Computed values

Compound	Space group	Case	Functional	Remark	Result
aluminum nitride (AlN)	-	P_Al center, uncharged defects, mean over crystal directions	r2SCAN + T-matrix and Boltzmann transport	this method missed its lab check	k_L (300 K, defect conc. 1e17 cm⁻³) 343 W m-1 K-1; 300 K lattice thermal conductivity at a defect density of 1E18 cm-3 332 W m-1 K-1; lattice thermal conductivity κ_l (300 K, 1e19 defects/cm³) 273 W m-1 K-1; κ_latt(300 K) at a defect concentration of 1×10²⁰ cm⁻³ 140 W m-1 K-1; phonon thermal conductivity at 300 K and a defect density of 1 × 10²¹ cm⁻³ 49.1 W m-1 K-1
bixbyite In2O3	-	Fe_In center, 1×10²⁰ cm⁻³ of neutral defects at In(S6) sites, each with 5 unpaired electrons	r2SCAN + T-matrix and Boltzmann transport	this method missed its lab check; leaves out scattering by the defect's spin or reorientation	lattice thermal conductivity κ_L at 300 K for a boundary mean free path of 20 nm 3.72 W m-1 K-1; lattice thermal conductivity κ_L at 300 K for a boundary mean free path of 100 nm 6.22 W m-1 K-1; lattice thermal conductivity κ_L at 300 K for a boundary mean free path of 1000 nm 10.5 W m-1 K-1
3C-SiC	F-43m	Hf on C's site, charge +2, Hf relaxed off the site, like an interstitial beside a vacancy, no free-carrier scattering	HSE06 (partly with r2SCAN force constants) + T-matrix and Boltzmann transport	the same calculation in r2SCAN missed its lab check on dopants that give free carriers; the defect's scattering is probably a little low; may not be converged in the phonon mesh; rough, as it's largely extrapolated to long waves; from a small supercell, whose images affect the defect strongly	phonon thermal conductivity at 300 K and a defect density of 1 × 10²¹ cm⁻³ 34.6 W m-1 K-1
β-Si3N4	-	Zr_Si center, defect charge q = 0, n_def = 1 × 10^20 cm^-3, orientation-averaged	HSE06 (partly with r2SCAN force constants) + T-matrix and Boltzmann transport	the same calculation in r2SCAN missed its lab check; may not be converged in the phonon mesh; this method makes the pure crystal's conductivity far too high	lattice thermal conductivity κ_L at 300 K for a boundary mean free path of 20 nm 16.9 W m-1 K-1; lattice thermal conductivity κ_L at 300 K for a boundary mean free path of 100 nm 29.1 W m-1 K-1; lattice thermal conductivity κ_L at 300 K for a boundary mean free path of 1000 nm 43.4 W m-1 K-1
zincblende GeSi	-	Mn_Si center, chemically ordered model, uncharged defect, 3 unpaired e⁻	PBEsol (partly with r2SCAN force constants) + T-matrix and Boltzmann transport	the same calculation in r2SCAN missed its lab check; leaves out scattering by the defect's spin or reorientation; rough, as it's largely extrapolated to long waves; rough, as its electronic state depends on the k-points; the real, disordered material conducts heat much less well	phonon thermal conductivity at 300 K and a defect density of 1 × 10²¹ cm⁻³ 7.68 W m-1 K-1
C	#227	Sn_C center, charge q = 0, n_def = 1×10²⁰ cm⁻³	HSE06 (partly with r2SCAN force constants) + T-matrix and Boltzmann transport	the same calculation in r2SCAN missed its lab check; from a small supercell, whose images affect the defect strongly	lattice thermal conductivity κ_L at 300 K for a boundary mean free path of 20 nm 63.1 W m-1 K-1; lattice thermal conductivity κ_L at 300 K for a boundary mean free path of 100 nm 168 W m-1 K-1; lattice thermal conductivity κ_L at 300 K for a boundary mean free path of 1000 nm 304 W m-1 K-1
alpha-Al2O3	#167	Ge_Al center, defect charge -1, conc. 1E20 cm-3, w/o free-carrier scattering, directional avg.	PBEsol (partly with r2SCAN force constants) + T-matrix and Boltzmann transport	the same calculation in r2SCAN missed its lab check on dopants that give free carriers	lattice thermal conductivity at 300 K with defect scattering from the mass difference only 31.6 W m-1 K-1
diamond cubic Si	Fd-3m	interstitial Au, charge +1, no free-carrier scattering, 1e20 defects/cm³	r2SCAN + T-matrix and Boltzmann transport	this method missed its lab check on dopants that give free carriers; rough, as an atom is too loosely held to be harmonic	lattice thermal conductivity κ_L at 300 K for a boundary mean free path of 20 nm 12.3 W m-1 K-1; lattice thermal conductivity κ_L at 300 K for a boundary mean free path of 100 nm 22.0 W m-1 K-1; lattice thermal conductivity κ_L at 300 K for a boundary mean free path of 1000 nm 30.2 W m-1 K-1
zincblende BAs	-	Co_B center, q = -1, 3 unpaired spins, without phonon-carrier scattering	PBEsol (partly with r2SCAN force constants) + T-matrix and Boltzmann transport	the same calculation in r2SCAN missed its lab check on dopants that give free carriers; leaves out scattering by the defect's spin or reorientation; from a small supercell, whose images affect the defect strongly	k_L (300 K, defect conc. 1e17 cm⁻³) 1230 W m-1 K-1; 300 K lattice thermal conductivity at a defect density of 1E18 cm-3 1070 W m-1 K-1; lattice thermal conductivity κ_l (300 K, 1e19 defects/cm³) 535 W m-1 K-1; κ_latt(300 K) at a defect concentration of 1×10²⁰ cm⁻³ 162 W m-1 K-1; phonon thermal conductivity at 300 K and a defect density of 1 × 10²¹ cm⁻³ 56.0 W m-1 K-1
zinc indium gallium oxide (ZnInGaO4)	#160	La_Zn center, ordered structure, charge state +1, phonon-carrier scattering neglected, defect concentration 1×10²⁰ cm⁻³, directionally averaged	HSE06 (partly with r2SCAN force constants) + T-matrix and Boltzmann transport	the same calculation in r2SCAN missed its lab check on dopants that give free carriers; the defect's scattering is probably a little low; the real, disordered material conducts heat much less well	lattice thermal conductivity κ_L at 300 K for a boundary mean free path of 20 nm 4.84 W m-1 K-1; lattice thermal conductivity κ_L at 300 K for a boundary mean free path of 100 nm 7.29 W m-1 K-1; lattice thermal conductivity κ_L at 300 K for a boundary mean free path of 1000 nm 10.5 W m-1 K-1
monoclinic Ga2O3	-	Cl_O center, defect of charge +1 on the 3-coordinated O site shared by two Ga octahedra, phonon scattering by electrons and holes omitted, orientational average	r2SCAN + T-matrix and Boltzmann transport	this method missed its lab check on dopants that give free carriers; the defect's scattering is probably a little low	k_L (300 K, defect conc. 1e17 cm⁻³) 18.7 W m-1 K-1; 300 K lattice thermal conductivity at a defect density of 1E18 cm-3 18.7 W m-1 K-1; lattice thermal conductivity κ_l (300 K, 1e19 defects/cm³) 18.5 W m-1 K-1; κ_latt(300 K) at a defect concentration of 1×10²⁰ cm⁻³ 16.7 W m-1 K-1; phonon thermal conductivity at 300 K and a defect density of 1 × 10²¹ cm⁻³ 11.0 W m-1 K-1
zincblende BP	-	C_i center, charge state +1, 1 unpaired electron, free-carrier scattering neglected	HSE06 (partly with r2SCAN force constants) + T-matrix and Boltzmann transport	the same calculation in r2SCAN missed its lab check on dopants that give free carriers; leaves out scattering by the defect's spin or reorientation; from a small supercell, whose images affect the defect strongly	k_L (300 K, defect conc. 1e17 cm⁻³) 533 W m-1 K-1; 300 K lattice thermal conductivity at a defect density of 1E18 cm-3 513 W m-1 K-1; lattice thermal conductivity κ_l (300 K, 1e19 defects/cm³) 401 W m-1 K-1; κ_latt(300 K) at a defect concentration of 1×10²⁰ cm⁻³ 202 W m-1 K-1; phonon thermal conductivity at 300 K and a defect density of 1 × 10²¹ cm⁻³ 75.6 W m-1 K-1
baddeleyite (ZrO2)	-	Sb_Zr center, direction-averaged, defect charge +1, carrier-phonon scattering not included	HSE06 (partly with r2SCAN force constants) + T-matrix and Boltzmann transport	the same calculation in r2SCAN missed its lab check on dopants that give free carriers; the defect's scattering is probably a little low; the host's anharmonic force constants fit less well than usual	k_L (300 K, defect conc. 1e17 cm⁻³) 11.1 W m-1 K-1; 300 K lattice thermal conductivity at a defect density of 1E18 cm-3 11.1 W m-1 K-1; lattice thermal conductivity κ_l (300 K, 1e19 defects/cm³) 10.8 W m-1 K-1; κ_latt(300 K) at a defect concentration of 1×10²⁰ cm⁻³ 9.17 W m-1 K-1; phonon thermal conductivity at 300 K and a defect density of 1 × 10²¹ cm⁻³ 5.26 W m-1 K-1
gallium nitride (GaN)	-	F_N center, defect charge +2, conc. 1E20 cm-3, w/o free-carrier scattering, directional avg.	HSE06 (partly with r2SCAN force constants) + T-matrix and Boltzmann transport	the same calculation in r2SCAN missed its lab check on dopants that give free carriers; the defect's scattering is probably a little low	lattice thermal conductivity at 300 K with defect scattering from force-constant changes only 119 W m-1 K-1
MgO	Fm-3m	Pt on Mg's site, charge +2, no free-carrier scattering, 1e20 defects/cm³	r2SCAN + T-matrix and Boltzmann transport	this method missed its lab check on dopants that give free carriers; the defect's scattering is probably a little low	lattice thermal conductivity κ_L at 300 K for a boundary mean free path of 20 nm 15.9 W m-1 K-1; lattice thermal conductivity κ_L at 300 K for a boundary mean free path of 100 nm 23.3 W m-1 K-1; lattice thermal conductivity κ_L at 300 K for a boundary mean free path of 1000 nm 29.4 W m-1 K-1
rutile GeO2	#136	Sn_Ge center, defect charge q = 0, n_def = 1 × 10^20 cm^-3, orientation-averaged	HSE06 (partly with r2SCAN force constants) + T-matrix and Boltzmann transport	the same calculation in r2SCAN missed its lab check	lattice thermal conductivity at 300 K with defect scattering from the mass difference only 48.4 W m-1 K-1; lattice thermal conductivity at 300 K with defect scattering from force-constant changes only 49.2 W m-1 K-1
gallium arsenide (GaAs)	-	Mg_i center, +2 charge state, excluding phonon scattering by free carriers	r2SCAN + T-matrix and Boltzmann transport	this method missed its lab check on dopants that give free carriers; the defect's scattering is probably a little low	k_L (300 K, defect conc. 1e17 cm⁻³) 42.5 W m-1 K-1; 300 K lattice thermal conductivity at a defect density of 1E18 cm-3 42.3 W m-1 K-1; lattice thermal conductivity κ_l (300 K, 1e19 defects/cm³) 40.3 W m-1 K-1; κ_latt(300 K) at a defect concentration of 1×10²⁰ cm⁻³ 30.1 W m-1 K-1; phonon thermal conductivity at 300 K and a defect density of 1 × 10²¹ cm⁻³ 15.6 W m-1 K-1
zinc-blende GaP	F-43m	Zn on Ga's site, charge -1, no free-carrier scattering, 1e20 defects/cm³	PBEsol (partly with r2SCAN force constants) + T-matrix and Boltzmann transport	the same calculation in r2SCAN missed its lab check on dopants that give free carriers	lattice thermal conductivity at 300 K with defect scattering from the mass difference only 96.2 W m-1 K-1
c-BN	-	P_B center, defect charge +2, concentration 1e20 cm⁻³, carrier-phonon scattering not included	r2SCAN + T-matrix and Boltzmann transport	this method missed its lab check on dopants that give free carriers	lattice thermal conductivity at 300 K with defect scattering from the mass difference only 488 W m-1 K-1
wurtzite ZnO	P63mc	Se on O's site, neutral, 1e20 defects/cm³, averaged over directions	r2SCAN + T-matrix and Boltzmann transport	this method missed its lab check	lattice thermal conductivity at 300 K with defect scattering from the mass difference only 41.6 W m-1 K-1; lattice thermal conductivity at 300 K with defect scattering from force-constant changes only 37.5 W m-1 K-1
indium nitride (InN)	-	P_N center, charge q = 0, n_def = 1×10²⁰ cm⁻³	HSE06 (partly with r2SCAN force constants) + T-matrix and Boltzmann transport	the same calculation in r2SCAN missed its lab check	phonon thermal conductivity normal to the c-axis at 300 K 75.9 W m-1 K-1; κ_L ∥ c at 300 K 79.6 W m-1 K-1
wurtzite BeO	#186	H_i center, defect charge +1, conc. 1E20 cm-3, w/o free-carrier scattering, directional avg.	HSE06 (partly with r2SCAN force constants) + T-matrix and Boltzmann transport	the same calculation in r2SCAN missed its lab check on dopants that give free carriers; the defect's scattering is probably a little low; rough, as an atom is too loosely held to be harmonic	LTC at 300 K with the defect modelled as massless and altering only the interatomic force constants 178 W m-1 K-1